DFT results

formula & symmetry & system & functional & relative energy vs. the Cm ordering with 50% heteroatomic pairs [meV/atom] \\
\hline
orthorhombic MgAg₂SnTe₃Se & Amm2, no. 38 & Cm ordering, 42% unlike pairs & r2SCAN & 7.287 \\